PBEsol ΔSCF on r²SCAN+rVV10 geometries predicts that an F atom (bonded to 2 Zn of the surface) of reacted F2 (split into F (on Ga and Zn) and F (on Zn)) on bare a-InGaZnO4 surface (coverage 0.86 per nm²) (remark: its lab check passed, but had no case like this; one small patch, and a learned potential made the glass; other products may be lower) has a F 1s BE (vs. E_vac of the adsorbate-free surface, one-point calibration to experiment) of 690.12 eV.